Simulation summary

According to optB88-vdW, monoclinic HfSn₃Se₄S₄ (space group No. 6) (superlattice with 4/4 periodicity) has a ΔE_f of -0.67 eV/atom.
According to rev-vdW-DF2, trigonal HgZnSeS (space group No. 156) (remark: doubtful: it includes the strain energy of another functional's geometry) has a ΔE_f of -0.46 eV/atom.
According to PET-OMat-S (machine-learned potential), rhombohedral ordered AlAs₀.₅Sb₀.₅ (space group No. 160) has a ΔE_f of -0.28 eV/atom.
According to PW91, trigonal Ni₂Cu₂AlIn (space group No. 156) (superlattice with 1/1 periodicity) has a ΔE_f of 0.11 eV/atom.